According to r2SCAN, monoclinic scandium disilicate (P2_1/c) has a computed band gap of 5.20 eV.
According to LDA, a S_O center (site 1 of 2) in monoclinic NaMn3O6 (C2/m) (1 in 18) has a net spin moment of the cell of 24 μB and a largest spin moment on one atom of 2.525 μB.
At the HSE06 level, trigonal Zn3S2Se(10-10) (P31m) (5.8 Å film) shows a computed smallest direct gap of 3.659 eV.
At the BLYP level, orthorhombic Fe5PtPdNi3(010) (Amm2) (3.6 Å film) shows a magnetic moment of 1.77 μB/atom.
At the LDA level, Au substituting for Ir in MoIr3 (P63/mmc) (1 in 18) shows a density of states within about 0.4 eV of the Fermi level of 0.699 states/eV per atom.
At the r2SCAN level, orthorhombic Ba4BiI5(100) (Immm) (10.3 Å film) shows an electron affinity of 2.16 eV.
According to BEEF-vdW, a Ti_In center in D019 Ni3In (1 in 6) has a density of states within about 0.4 eV of the Fermi level of 1.134 states/eV per atom, a spin polarisation near the Fermi level of -9.19 %, a net spin moment of the cell of 1.283 μB and a largest spin moment on one atom of 0.089 μB.
At the r2SCAN level, orthorhombic LaSc2Ga4(100) (Immm) (6.1 Å film) shows a density of states within about 0.2 eV of the Fermi level of 0.833 states/eV per atom.
According to PBEsol+DMFT, orthorhombic InNiO3(001) (Pnma) (5.1 Å film) has a computed band gap of 0.37 eV.
At the HSE06 level, Cu4Ge2SeSTe4 (Cm) (remark: doubtful: it includes the strain energy of another functional's geometry) shows a formation energy of -0.21 eV/atom.
At the HSE06 level, monoclinic Ga4AlP4Sb(010) (Cm) (3.9 Å film) shows a computed smallest direct gap of 2.591 eV.
According to r2SCAN, monoclinic Lu4Al3GaC4 (Cm) has a density of 8.162 g/cm³, a mean distance to the nearest neighbour of 2.156 Å, a lattice constant a of 6.684 Å, a lattice constant b of 9.765 Å, a lattice constant c of 5.846 Å and a β of the conventional cell of 106.6 °.
According to r2SCAN, a neutral C vacancy (next to 3 Mo and 3 Nb) in TaNbMo2C2 (P3m1) (24-atom cell) has a mean outward shift of the defect site's first shell of neighbours of 0.015 Å and a largest shift of a host atom of 0.066 Å.
According to LDA, a Te_S center in monoclinic ZrPS (C2/m) (1 in 10) (remark: doubtful: it includes the strain energy of another functional's geometry) has a substitution energy of 2.39 eV.
At the LDA level, the (100) surface of Zr2Ti2BiSb (I4mm) (7.9 Å film) (remark: doubtful: it includes the strain energy of another functional's geometry) shows a surface energy of 1.89 J/m2.
At the r2SCAN level, hexagonal Ca3Pt2In3(10-10) (P-62m) (19.1 Å film) shows a work function of 2.89 eV.